Crystal	Symmetry	System	Functional	Remark	Result
orthorhombic tantalum(V) nitride	-	Er on the Ta site, 4c site, 6 N neighbors at an average distance of 2.08 Å, Δμ_Er = -3.47 eV and Δμ_Ta = -1.68 eV relative to the pure elements	r²SCAN with HSE06 band edges	the guest's 4f shell is frozen; not checked against measurements	defect formation energy at the valence band maximum (q = +4) 1.39 eV; defect formation energy at the valence band maximum (q = +3) 1.34 eV; defect formation energy at the valence band maximum (q = +2) 1.78 eV; defect formation energy at the valence band maximum (q = +1) 2.62 eV
amorphous In-Ga-Zn oxide (In:Ga:Zn = 1:1:4)	-	O atom (bonded to 2 In and 2 Zn; 3.15 Å from the defect) at an O vacancy with one H 3.0 Å away (charge -1; as H on metal; the missing O was bonded to 1 In and 2 Zn; the metals nearest to the vacant site are In at 1.5 Å, Zn at 1.7 Å, Zn at 2.6 Å, Ga at 3.1 Å and Zn at 3.1 Å)	r2SCAN meta-GGA	not checked against measurements; a learned potential made the glass; metals trap two of the electrons, and in HSE06 such forms are almost never as stable as charge +1; without the cell's charged background, about 0.2 eV higher per unit of positive charge; with the core hole its sign may differ	initial-state O 1s binding energy relative to the average for oxygen in the defect-free film 0.03 eV; O 1s binding energy shift in the initial-state approximation, relative to the same atom without the defect -0.22 eV
F on O's site in amorphous InGaZnO4 of low density (5.24 g/cm³)	-	at an O site originally bonded to Zn at 2.00 Å, In at 2.04 Å, In at 2.05 Å	HISS	a learned potential made the glass; not checked against measurements; one site in one model	Fermi level, counted upwards from the conduction band minimum, at which the ion takes two electrons and parts into a neutral O vacancy and a distant ion (charge +1) 0.06 eV
MgO	Fm-3m	N on O's site next to Ti on Mg's site, charge +1, C4v symmetry, local vibrational mode: the only one, mainly a stretch of Ti-N	r2SCAN meta-GGA	its lab check passed, but had no case like this	ν_harm(¹⁵N) − ν_harm(¹⁴N) for isotopic substitution of the defect N -20.5 1/cm; isotope shift of the harmonic wavenumber for ⁴⁶Ti in place of ⁴⁸Ti at a Ti 1.81 Å from the defect's N 2.5 1/cm
(Ge, Ce) co-doped monoclinic ZrO2 (P21/c) with 3.12% Ge and 3.12% Ce on the cation sites	-	no applied stress, one SQS realization with cell contents Zr30GeCeO64	DFT-LDA	not checked against measurements	ΔE relative to the polar Pca2_1 phase -29.3 meV per formula unit
adsorbate-free β-Si3N4(0001)	-	C atom (bonded to 3 H and C; 2.6 Å above the adsorbate-free surface's top heavy atom) of intact adsorbed AlEt3, coverage 0.67 × 10¹⁴ cm⁻²	HSE06 ΔSCF on r²SCAN+rVV10 geometries	not checked against measurements; the surface is metastable, as it has a lower form; at best metastable, as a reacted form is lower	C 1s BE shift from gas-phase Et3Al (reference atom: C bonded to 3 H and C) 0.56 eV
rutile titanium dioxide	P4_2/mnm, #136	Pt on the Ti site, charge -1, spin 1/2, about D2h symmetry, nucleus: O with 2 Ti at 1.87 to 1.88 Å and 1 Pt at 2.08 Å, 2.08 Å from the atom with the most spin, mean of 2 alike	PBEsol on HSE06 geometries	-	isotropic part of the ¹⁷O hyperfine tensor -62.5 MHz; uniaxial hyperfine constant b of the oxygen-17 nucleus (A∥ = a + 2b) -3.79 MHz; ¹⁷O CQ -5.03 MHz; ∫(ρ↑ − ρ↓) dV over the atom's Voronoi cell 0.044 electrons
Zr2Al2O7 with an amorphous structure	-	reaction Zr-O + NH3 → Zr-NH2 + H-O of one molecule with one Zr-O bond, mean value for 3 representative bonds	rev-vdW-DF2 on r²SCAN+rVV10 geometries	barely checked against measurements; a learned potential made the glass; probably about 0.2 eV too low, to judge by coupled cluster on molecules; the search is unsure in glasses with a metal; at some sites the attacked bond doesn't fully break; at some sites it includes a lasting rearrangement of the glass	transition-state energy relative to the gas-phase molecule and pristine glass 3.59 eV